DFT results

With PBE+D3(BJ), we obtain for AlTaS2Se2 [Pm] a cell volume per atom of 20.6 Å^3/atom.